DFT results

[DFT-r2SCAN] Na₂LiSn [F4̄3m], element: Na: binding energy of the loosest Na atom = 0.85 eV, voltage for the loosest Na atom = 0.85 V, volume that the loosest Na atom takes up = 12.5 Å³, change of the cell's net moment with one Na atom removed = 0.00 μB
[DFT-r2SCAN] Na₃MgSbO₅ [C2/m], element: Na: binding energy of the loosest Na atom = 4.21 eV, voltage for the loosest Na atom = 4.21 V, volume that the loosest Na atom takes up = -4.2 Å³, change of the cell's net moment with one Na atom removed = 1 μB